DFT results

compound  space group  system  method  remark  Zr-91 spin-dipolar hyperfine constant A_dip (A∥ = A_iso + 2A_dip) [MHz]
m-ZrO2  -  Cl(O)-Sc(Zr), charge -1, spin 1/2, on the O site with 3 Zr at a mean 2.09 Å, about C1 symmetry, nucleus: Zr with 7 O at 2.07 to 2.28 Å, 3.14 Å from the atom with the most spin  HSE06  hardly checked against measurements for such a metal; the orbital term is left out, and may be large; the isotropic part lacks core polarization  -6.86
HfZrO4  Pc, No. 7  La(Zr)-Sr(Hf), polar orthorhombic phase, Hf and Zr in alternate (001) planes, charge 0, spin 1/2, about C1 symmetry, nucleus: Zr with 8 O at 2.03 to 2.59 Å, 2.2 Å from the atom with the most spin  r2SCAN on HSE06 geometries  the defect's images may have set the spin's place; the isotropic part lacks core polarization; in a test radical the isotropic part was over 25% off the all-electron value  0.64